Calculated properties

At the r2SCAN level, Pr₁₂N₇F₂ (C2/m) shows an average volume per atom of 20.9 A^3/atom. At the r2SCAN+rVV10 level, Pt₂CuAl (I4/mmm) shows an average volume per atom of 13.6 A^3/atom. According to r2SCAN, Co₄GeP₃ (P2₁/m) has an average volume per atom of 11.6 A^3/atom. According to r2SCAN+rVV10, AlGe₂Se (P3̄m1) has an average volume per atom of 23.9 A^3/atom. At the r2SCAN level, RbKBa₅Nb₈O₂₆ (P2/m) shows an average volume per atom of 15.7 A^3/atom. At the r2SCAN level, ZnSCl₂ (P1) shows an average volume per atom of 29.6 A^3/atom. At the r2SCAN level, CaBe(PO4)(OH) (P21/c) shows an average volume per atom of 10.0 A^3/atom. According to r2SCAN, Ba₂YIn₂O₃ (P4/nmm) has an average volume per atom of 22.5 A^3/atom. According to r2SCAN+U, Ni8Al2O11 (P-3m1) has an average volume per atom of 9.6 A^3/atom. According to HSE06, Ca₃Sc₄O₉ (C2/m) has an average volume per atom of 12.1 A^3/atom. At the r2SCAN level, ZnAlNS (Pca2₁) shows an average volume per atom of 14.3 A^3/atom. At the r2SCAN level, Bi₁₆O₂₃ (P1) (spin polarisation off) shows an average volume per atom of 17.1 A^3/atom. At the r2SCAN level, YHf2Au7 (P4/mmm) shows an average volume per atom of 19.0 A^3/atom. According to optB86b-vdW, Zr3TiTe2 (P4mm) has an average volume per atom of 23.3 A^3/atom. At the HSE06 level, Tl₂(CN₂)₃ (R3̄c) shows an average volume per atom of 15.5 A^3/atom. According to r2SCAN, ZrTiW2N5 (R3m) has an average volume per atom of 10.2 A^3/atom.